Task: estimate the r2SCAN meta-GGA result for Cl at the Rh(111)/Ti(0001) coincidence interface (substituting on the most open Rh site, one solute atom per 1.00 nm², matched at 16:13 surface cells, rotated by 13.9°, Ti strained by 1.6% and 1.6%) (remark: not checked against measurements; an idealized interface, with no sites tried inside the Ti; a lower, rearranged form isn't counted).
Answer: segregation energy from a substitutional site in bulk Rh (negative if bound) -0.81 eV

Task: estimate the r2SCAN meta-GGA result for Zn at the Σ5 (210)[001] symmetric tilt grain boundary in fcc Rh (substituting for Rh 1.2 Å from the boundary plane, one solute atom per 0.81 nm²) (remark: this method missed its lab check).
Answer: segregation energy from a substitutional site in bulk Rh (negative if bound) -0.25 eV

Task: estimate the RPBE result for Al at the coincidence interface of Rh(111) with Al-terminated α-Al2O3(0001) (one solute atom per 0.75 nm², matched at 3:1 surface cells, rotated by 30°, Al2O3 strained by -2.2% and -2.2%) (remark: not checked against measurements; an idealized interface, with no sites tried inside the Al2O3; the cell's two interfaces act on each other across the thin layer).
Answer: segregation energy from a substitutional site in bulk Rh (negative if bound) (most stable site) -0.36 eV

Q: What does r2SCAN meta-GGA give for Cl at the Rh(111)/β-Si3N4(0001) coincidence interface (Rh replaced by a solute atom 0.5 Å from the interface, coverage one solute per 1.56 nm², 25 and 3 surface cells matched, relative rotation 30°, Si3N4 strained 2% and 2%) (remark: not checked against measurements; an idealized interface, with no sites tried inside the Si3N4)?
A: The segregation energy from a substitutional site in bulk Rh (negative if bound) is -1.40 eV.

Q: What does r²SCAN+rVV10 give for Cl at the coincidence interface between Rh(111) and bilayer graphene (substituting on the most open Rh site, one solute atom per 0.81 nm², matched at 13:16 surface cells, rotated by 13.9°, graphene strained by -1.6% and -1.6%) (remark: not checked against measurements; an idealized interface, with no sites tried inside the graphene)?
A: The segregation energy from a substitutional site in bulk Rh (negative if bound) is -2.95 eV.

Q: What does r2SCAN meta-GGA give for phosphorus at the coincidence-lattice interface of rhodium (111) with the tantalum-terminated (0001) face of WC-type TaN (solute replacing the most open Rh atom, one per 1.00 nm², 16:13 surface-cell coincidence, 13.9° rotation, strain on TaN 1.5% and 1.5%) (remark: not checked against measurements; an idealized interface, with no sites tried inside the TaN)?
A: The segregation energy from a substitutional site in bulk Rh (negative if bound) is -0.38 eV.

Q: What does RPBE give for Al at the Rh(111)/α-quartz SiO2(0001) coincidence interface with O-terminated SiO2 (one solute atom per 0.81 nm², with SiO2 strained -1.5% and -1.5% to fit a 13:4 surface-cell match at 13.9° rotation) (remark: not checked against measurements; an idealized interface, with no sites tried inside the SiO2; a lower, rearranged form isn't counted)?
A: The segregation energy from a substitutional site in bulk Rh (negative if bound) (most stable site) is -1.56 eV.

Task: estimate the DFT (PBEsol) result for W at the Rh(111)‖3C-SiC(111) coincidence interface, SiC being Si-terminated (one solute atom per 0.75 nm², with SiC strained 0.7% and 0.7% to fit a 4:3 surface-cell match at 30° rotation) (remark: not checked against measurements; an idealized interface, with no sites tried inside the SiC).
Answer: segregation energy from a substitutional site in bulk Rh (negative if bound) (most stable site) -0.08 eV